We ran r2SCAN+D3(BJ)-ATM+SOC on Hf₂TaMoSi₂ (Pmc2₁) and found that its density of states within about 0.4 eV of the Fermi energy is 0.268 states/eV per atom.
When Pt₂NiCuAl₆ (010) (Cm) (4.1 Å thick) is calculated with DFT-PBEsol, the γ_surf is 1.60 J/m^2.
We ran DFT (r2SCAN) on ScPdNi2 (P4/mmm) (remark: doubtful: the average over energy may be far from the value at the Fermi level itself, and can even change the other way) and found that its spin polarisation in the vicinity of the Fermi level is -58.91 %.
When Co₄Pt₅Ni (110) (P4/mmm) (3.8 Å thick) is calculated with DFT (r2SCAN), the total magnetic moment per atom is 1.19 μB per atom.